Calculated properties

tetragonal Hf3RuCd2 [P4/mmm, #123] | DFT-PBEsol | B_0 129 GPa
tetragonal In4Ga3AlP8 [P-4m2, #115] | DFT-PBEsol | B_0 75 GPa